Calculated properties

Q: What does rev-vdW-DF2 give for BiSc2AlN4 (No. 47) (remark: doubtful: it includes the strain energy of another functional's geometry)?
A: The energy of formation is -1.04 eV per atom.

As measured, Nb2O5 (phase not stated) has a formation enthalpy of -454.7 kcal/mol (298 K).
Q: What does r2SCAN+D3(BJ) give for Nb2O5 (Pmmn)?
A: The energy of formation is -2.87 eV per atom.

Task: estimate the HSE06 hybrid DFT result for Ti3Mo5 (No. 99) (remark: doubtful: it includes the strain energy of another functional's geometry).
Answer: energy of formation -0.04 eV per atom

Task: estimate the DFT (PBEsol) result for B5P2AsSb2 (R3m).
Answer: energy of formation 0.09 eV per atom

Task: estimate the PET-MAD-S 1.6 (machine-learned potential) result for Ca2SeTe (P4/mmm).
Answer: energy of formation -2.09 eV per atom

Q: What does r2SCAN meta-GGA give for YCu6Sb (P4/mmm)?
A: The energy of formation is 0.11 eV per atom.

Task: estimate the rev-vdW-DF2 result for Mg5Si (P-62m).
Answer: energy of formation 0.13 eV per atom

Task: estimate the SOGGA result for In2GeTe (No. 122).
Answer: energy of formation -0.06 eV per atom

Task: estimate the MS-PBEl result for Sr2Au2NiO2Se2 (No. 139) (remark: doubtful).
Answer: energy of formation -1.16 eV per atom

Q: What does DFT (PBEsol) give for MnIr2Ga (P4/mmm)?
A: The energy of formation is -0.29 eV per atom.

Task: estimate the r2SCAN meta-GGA result for VRu2Si (P4/mmm).
Answer: energy of formation -0.55 eV per atom

Q: What does HSE06 hybrid DFT give for Cu2SnSiP4 (No. 82) (remark: doubtful: it includes the strain energy of another functional's geometry)?
A: The energy of formation is -0.04 eV per atom.

Q: What does PET-MAD-S 1.6 (machine-learned potential) give for NaLiHg2I6 (Cm)?
A: The energy of formation is -0.92 eV per atom.

Task: estimate the PET-OMat-S (machine-learned potential) result for HfZrMoN3 (No. 186).
Answer: energy of formation -1.19 eV per atom

Q: What does SevenNet-l3i5 (machine-learned potential) give for Ag3Sc2Au2Zn (No. 115)?
A: The energy of formation is -0.42 eV per atom.

Q: What does vdW-DF2 give for K2ZnSnSeTe3 (No. 8)?
A: The energy of formation is -0.68 eV per atom.

Task: estimate the HSE06 hybrid DFT result for Ta4Nb2Mo3W3 (No. 139).
Answer: energy of formation -0.13 eV per atom

Task: estimate the DFT (PBEsol) result for KLiBe2P2 (No. 164).
Answer: energy of formation -0.49 eV per atom

Task: estimate the r2SCAN meta-GGA result for Na3Ag3SbAs (No. 160).
Answer: energy of formation -0.34 eV per atom

Task: estimate the DFT (PBEsol) result for TiNiCuIn (F-43m).
Answer: energy of formation -0.28 eV per atom

Task: estimate the DFT-LDA result for ScBi3Se4Te2 (Cm) (remark: doubtful: it includes the strain energy of another functional's geometry).
Answer: energy of formation -0.57 eV per atom

Task: estimate the r2SCAN+D3(BJ)-ATM result for ZnBi2ZrO6 (No. 146).
Answer: energy of formation -2.05 eV per atom

Q: What does DFT (PBEsol) give for In4AlPAs4 (Imm2)?
A: The energy of formation is -0.24 eV per atom.

Q: What does PET-MAD-S 1.6 (machine-learned potential) give for CuHg2AlS4 (No. 82)?
A: The energy of formation is -0.61 eV per atom.